Computed values

r²SCAN+U predicts that the F6MnNi(01-12) surface [R-3, no. 148] has an ionization potential of 9.59 eV.